Compound; System; Method; Remark; 0/-1 trap level above the valence band edge of 4H-SiC [eV]
interstitial O near the SiO2/4H-SiC interfaces on both polar faces; 5.0 Å into the amorphous SiO2 from interface 2, the C face, (000-1), of 4H-SiC against SiO2, bonded to 2 Si at charge 0, bonded to 2 Si at charge -2; TASK; "one site in one model; its depth differs with its charge; the same calculation in HSE06 missed its lab check"; 0.86